Computed values

Mo-Ga compound Mo5Ga [P-3m1], (11-21) facet by r2SCAN -> work function φ 4.22 eV